Computed values

With DFT-r2SCAN, we obtain for CuCeSb2 (No. 129) an absolute local spin moment on Ce including SOC of 0.92 Bohr magnetons.

Calculations on CrVAs4 (No. 8) with DFT-r2SCAN yield an elastic constant C46 of 10.7 GPa.

Calculations on GaZrHf4 (No. 12) with DFT-r2SCAN yield a hyperbolic bandwidth of 0.00 eV and an average imaginary part of the interband relative permittivity (800–2500 nm) of 50.

Calculations on LuOBr (P4/nmm) with r²SCAN+rVV10 shifted to the HSE06 gap yield a refractive index at 589 nm (E ⊥ c) of 2.09 and a refractive index for 589 nm light polarised parallel to the c-axis of 1.98.